Simulation summary

Formula  Space group  System  Functional  Remark  Result
C1 N3 Ti4  #47  Cl dopant on a N site (Cl_N) (site 2 of 2), 16.7% Cl-doped  LDA  -  unit cell dimension a 3.033 Å; unit-cell edge length b 4.292 Å; lattice constant c 6.117 Å; ⟨d_NN⟩ (dopant site, 6-fold coordination) 2.366 Å; relative change in mean atomic volume 7.632 %
(11-20) Ge1 Si2 Sn1 surface  #160  H-capped slab of thickness 6.1 Å  r2SCAN  doubtful: it includes the strain energy of another functional's geometry  γ (relative to bulk and molecular H2) 0.207 J m-2
HgSiN2  P3m1  (11-20) surface, 7.8 Å film  r2SCAN  doubtful: it includes the strain energy of another functional's geometry  surface energy σ -0.50 J m-2
Li4Se3S  P3m1  -  LDA  -  energy of mixing ΔE_mix (reference states: LiS and LiSe, both in space group P63/mmc) 8.070 meV/atom